Simulation summary

CoPSe (P213) / r2SCAN+rVV10 / calculated energy band gap 1.11 eV